NbIr2Rh (space group P4/mmm) by HSE06 hybrid DFT -> DOS near EF (about ±0.4 eV) 0.301 states/eV per atom
Ag2CuSnTe4(100) surface (space group I-42m), 6.1 Å slab by HSE06 hybrid DFT -> theoretical energy band gap 0.00 eV
MnFeAl(100) surface (space group P4/nmm), 4.2 Å slab by PBEsol+SOC -> DOS near EF (about ±0.2 eV) 0.948 states/eV per atom, largest single-site spin moment (m_max) 3.254 μ_B, maximum absolute m_orb over all atomic sites 0.084 μ_B
GeBrAt (space group P3m1) by optPBE-vdW -> theoretical max. energy gap near EF 1.786 eV, theoretical highest occupied to lowest unoccupied eigenvalue gap 1.786 eV